{"compound": "low-density amorphous InGaZnO4 (5.53 g/cm³)", "system": "O atom (neighbours Zn at 1.90 Å (which has 4 O), Ga at 1.95 Å (5 O), Zn at 1.98 Å (4 O), In at 2.32 Å (6 O)), defect-free, quenched sample 1", "method": "r2SCAN ΔSCF", "remark": "not checked against measurements; a learned potential made the glass", "O 1s BE shift vs. mean O BE of the defect-free film [eV]": 0.38}